Formula; System; Method; Remark; Log10 of the net rate per site in s⁻¹, ignoring competing reactions (250 °C); Log10 of the net rate per site in s⁻¹, ignoring competing reactions (400 °C); Log10 of the net rate per site in s⁻¹, ignoring competing reactions (550 °C)
amorphous SiO₂ film surface with an areal OH density of 4.1/nm²; "reaction O-[C3H9Si]* + TaCl5 → O-TaCl4* + [C3H9Si]Cl at a full inhibitor layer of (dimethylamino)trimethylsilane (bound by SiMe3(NMe2) + H* → SiC3H9* + C2H7N; 2.8 per nm²), 1.45 nm² slab cell, gas phase at 10 Pa"; transition-state theory on rev-vdW-DF2//r²SCAN+rVV10; "not checked against measurements; an unconfirmed saddle; one patch of a glass that a learned potential made; the slab has a lower form; with estimated vibrations"; -10.9; -8.2; -6.4